DFT results

compound	space group	system	theory	result
ordered Mg0.75Hg0.25S	Cmmm	neutral Hg-on-S antisite (next to 2 Hg and 4 Mg), 32-atom supercell, referenced to the pure elements	r2SCAN	formation energy 3.40 eV
B4NP2As(010) surface	Cm	6.1-Å-thick slab	r2SCAN	electron affinity 4.41 eV